Computed values

At the DFT (r2SCAN) level, TmAsS (Pnma, No. 62) shows a smallest arsenic–arsenic separation d_min of 2.53 Å and a NN Tm–S separation of 2.76 Å.
According to r2SCAN+rVV10, C20H20I2N8 (P-1, No. 2) has an electron density-of-states effective mass of 13 m0, an effective density of states at the conduction band edge at 300 K of 1.1e+21 per cm³, a ΔE to next CB of 0.00 eV, a m_h* of 11 m0, a hole DOS mass m_dh of 8.0 m0 and a N_V (300 K) of 5.7e+20 per cm³.
According to DFT (r2SCAN), Yb5Fe4Al17Si6 (P4/mmm) has a C11 of 176 GPa, a C12 of 36.0 GPa, a C13 of 56.8 GPa, a C33 of 171 GPa, a C44 of 85.1 GPa and a C66 of 57.7 GPa.
According to DFT (r2SCAN), AlPd5Sc (P4/mmm, No. 123) has an average atomic basin volume of scandium from Bader analysis of 10.0 Å3, an average atomic basin volume of palladium from Bader analysis of 19.2 Å3 and an average atomic basin volume of aluminum from Bader analysis of 5.6 Å3.
According to DFT (r2SCAN), AlAgLa2 (P4/mmm, No. 123) has an ε′(633 nm) of -8.1 and an absorptive part ε_2 of the complex permittivity for 633 nm light of 23.
At the r2SCAN with spin–orbit coupling level, NiCo3Hf4 (R-3m, No. 166) shows a magnetocrystalline anisotropy energy per unit volume of 0.77 MJ/m³, a magnetocrystalline anisotropy energy of 0.15 meV per magnetic atom and a spin magnetisation of 0.17 T.
At the r2SCAN shifted to the HSE06 gap level, NpAc3O6Cl3 (P63/m, No. 176) shows a direct absorption onset at α = 1 μm⁻¹ of 3.31 eV, a theoretical excess of the optical onset over the energy gap of 0.06 eV, a direct absorption onset at α = 10 μm⁻¹ of 4.71 eV, a linear absorption coefficient (direct transitions, 589 nm) of 0.00 per μm and a η_max of an ideal 0.5 μm thick solar cell (direct transitions only) of 1.2 %.
According to DFT (r2SCAN), Ag5IrY6 (Cmmm, No. 65) has a modulus of rigidity of 29.5 GPa, a Young's modulus of elasticity of 78.7 GPa, a negative ratio of transverse to axial strain of 0.33, a D_calc of 7.58 g cm⁻³, a bulk modulus (K) of 79.1 GPa and a universal anisotropy index (5G_V/G_R + K_V/K_R − 6) of 0.11.